First-principles data

Q: What does r2SCAN give for Y15Ge32 (P321)?
A: The elastic shear modulus is 44 GPa and the elastic modulus is 112 GPa.

Task: estimate the r2SCAN+rVV10 result for Cs4Bi2O5 (P21/m).
Answer: elastic shear modulus 8 GPa and elastic modulus 22 GPa

Task: estimate the LDA result for C54 titanium digermanide.
Answer: elastic shear modulus 99 GPa and elastic modulus 238 GPa

Task: estimate the r2SCAN+rVV10 result for AgIrS2 (R-3m).
Answer: elastic shear modulus 27 GPa and elastic modulus 76 GPa

Task: estimate the r2SCAN result for Li5AlSiSe2 (P-3m1).
Answer: elastic shear modulus 35 GPa and elastic modulus 82 GPa

Q: What does r2SCAN give for pyrochlore Pb2Ir2O7?
A: The elastic shear modulus is 105 GPa and the elastic modulus is 263 GPa.

Q: What does r2SCAN+rVV10 give for HgTiO3 (R3c)?
A: The elastic shear modulus is 69 GPa and the elastic modulus is 182 GPa.

Q: What does r2SCAN give for cubic perovskite rubidium magnesium fluoride?
A: The elastic shear modulus is 50 GPa and the elastic modulus is 122 GPa.

Q: What does r2SCAN give for Li7CuGa8Te16 (P-4)?
A: The elastic shear modulus is 16 GPa and the elastic modulus is 41 GPa.

Task: estimate the r2SCAN+D4 result for VO(PO4) (P4/n).
Answer: elastic shear modulus 49 GPa and elastic modulus 112 GPa

Q: What does r2SCAN+rVV10 give for Ba5Ru2O9I2 (P63mc)?
A: The elastic shear modulus is 25 GPa and the elastic modulus is 61 GPa.

Q: What does r2SCAN+rVV10 give for InZrTe (P4/nmm)?
A: The elastic shear modulus is 51 GPa and the elastic modulus is 129 GPa.